At the r2SCAN+rVV10 level, the etch step *IrF5 + *F → IrF6(g) (the Ir is an adatom, and takes F from the terrace) on Ir(111) with 3.9×10¹⁴ F/cm² on its terrace (1.02 nm² supercell) (remark: not checked against measurements) shows a reaction energy with the product kept adsorbed in its lowest-energy geometry found of 0.40 eV.
According to RPBE//rev-vdW-DF2, AlH₃_ad → AlH₂_ad + H_ad on Al-terminated γ-TiAl (110) (remark: this method puts whole depositions too far uphill) has a ΔEr (each adsorbed species calculated separately) of -0.43 eV.
At the optB88-vdW//rev-vdW-DF2 level, the reaction Ru(EtCp)(dmpd)* → Ru(cyclo[C(CH2CH2)CHCHCHCH])(dmpd)* + H* on Ru(10-11) (dmpd: 2,4-dimethylpentadienyl) (remark: this method puts whole depositions too far uphill) shows a ΔEr (each adsorbed species calculated separately) of -3.29 eV.
According to RPBE//r2SCAN+rVV10, the etch step (*Si)2(*SiH)SiH + HCl(g) → (*Si)2SiHCl + *SiH2 (HCl breaking the Si-Si dimer bond; doped with P; P in place of a subsurface Si, two bonds from the site) on dimerized Si(100)-(2×1) with one terminal Si-H bond per dimer atom (cell area 1.18 nm²) (remark: not checked against measurements; a state is metallic, and so sensitive to the k-mesh; for very heavy doping, and the dopant's effect is uncertain by about 0.1 eV) has an energy of reaction (infinitely separated reactants to product) of -0.24 eV.
At the r2SCAN+rVV10 level, the reaction O-H* + Ti(NMe2)4 → O-Ti(NMe2)3* + HNMe2 (Ti(NMe2)4 = tetrakis(dimethylamido)titanium) on amorphous SiO₂ surface with an OH density of 4.1 nm⁻² (surface cell area 1.45 nm²) (remark: not checked against measurements; one patch of a glass that a learned potential made; the slab has a lower form) shows a reaction energy from the separated reactants to the adsorbed products of -1.50 eV, an overall energy change of reaction from isolated reactants to isolated products of -1.36 eV and a ΔE_des (gaseous product) of 0.14 eV.
According to RPBE//rev-vdW-DF2, the CHCCHCHCC* → CHCCH* + CHCC* step on the Si-terminated IrSi(011) surface, indexed with b < a < c (remark: not checked against measurements) has a ΔEr (each adsorbed species calculated separately) of 1.03 eV.
At the rev-vdW-DF2 level, the decomposition of adsorbed Al(CH₃CH(CH₂)CH₃)Cl₂ to surface-bound Al(CH₃CH(CH₂)CH₃)Cl and one Cl adatom on the Al-terminated (110) surface of Al₃Ta (remark: this method puts whole depositions too far uphill) shows a ΔEr (each adsorbed species calculated separately) of 0.47 eV.
At the rev-vdW-DF2//r2SCAN+rVV10 level, the etch step ClF3(g) → ClF (on 1 Ti) + 2 F (each on 1 Ti) (ClF3 breaking its Cl-F bond) on bare TiC(100) (1.21 nm² cell) (remark: not checked against measurements) shows a product energy with respect to the separated reactants of -4.96 eV.